When the (10-11) surface of Ti4Fe3Co in R-3m is calculated with r2SCAN meta-GGA, the work function Φ is 3.72 eV.

When the (010) surface of C49 TiSi2 in Cmcm is calculated with DFT (PBEsol), the work function Φ is 4.24 eV. Experimentally, TiSi2 (Fddd) has a work function of 3.95 eV.